compound & space group & functional & remark & bulk modulus B$_{0}$ [GPa] \\
\hline
Ga$_{2}$Al$_{2}$P$_{3}$N & P3m1 & DFT (PBEsol) & - & 94 \\
LiFeSn2O6 & R3 & Hartree-Fock & not the ground state & 170 \\
MnPd5 & P-62m & DFT (PBEsol) & not the ground state & 184 \\
In$_{2}$GaN$_{3}$ & Pm & DFT (PBEsol) & - & 148 \\
Mg$_{4}$Al & Immm & r2SCAN meta-GGA & - & 46 \\
Ta$_{5}$Ru$_{3}$ & Cmmm & PET-OMat-S (machine-learned potential) & - & 232 \\
CuSiSO2 & Pmc21 & rVV10 & - & 33 \\
Ca$_{2}$HfTiSb$_{4}$ & P2/m & DFT (PBEsol) & - & 60 \\
ZrNiAuAl & P-3m1 & DFT (PBEsol) & - & 157 \\
MoRu7 & P-6m2 & DFT (PBEsol) & - & 336 \\
Ti$_{3}$Ir$_{2}$AuGa$_{2}$Al & Amm2 & DFT (PBEsol) & - & 182 \\
TiNbMoSi$_{6}$ & P2 & MACE-MPA-0 (machine-learned potential) & - & 218 \\
Pb3SiGe4 & Amm2 & HSE06 hybrid DFT & - & 48 \\
TiW$_{2}$C$_{2}$ & Immm & DFT (PBEsol) & - & 270 \\
MgCuZn2 & Cmmm & MACE-MPA-0 (machine-learned potential) & - & 69 \\
KGaSnSeS$_{3}$ & P1 & HSEsol & - & 19 \\